Crystal, Symmetry, Method, Magnetic moment [μ_B/atom]
HgCrAsO6, P312, r2SCAN+U, 0.11
VMnCoPt, Pmmm, r2SCAN meta-GGA, 0.70
Cs₂Ca₂NpO₆, C2/m, r2SCAN+U, 0.09
Ni₂VTe₂Se, P2₁/m, r2SCAN+rVV10, 0.00
Nb3IBr7, P3m1, r2SCAN+rVV10, 0.00
GdMgZn₂, Fm3̄m, r2SCAN meta-GGA, 0.00
BaAlF₆, R3̄m, r2SCAN meta-GGA, 0.12
K₂Co(NO₂)₂Cl₂, P1̄, r2SCAN+U, 0.00
KIrHCl₆, P1, r2SCAN+rVV10, 0.00
Tl₃AgMn₂Cl₈, P3̄m1, r2SCAN+U+rVV10, 0.00
SrLa₇, Immm, r2SCAN meta-GGA, 0.00
SrNiCoF₆, P3̄1c, r2SCAN+U, 0.56
U3Pd3Sb4, I-43d, r2SCAN meta-GGA, 0.00
UB₄O₈, C2/c, r2SCAN+U, 0.15
LaMnPoO₆, C2/c, r2SCAN+U, 0.00
La5Zn2Sn, I4/mcm, r2SCAN meta-GGA, 0.11